First-principles data

crystal	symmetry	system	theory	average volume per atom [Å^3/atom]
Gd2Sc2O	No. 123	pressurized to 8 GPa	MACE-MPA-0 (machine-learned potential)	20.3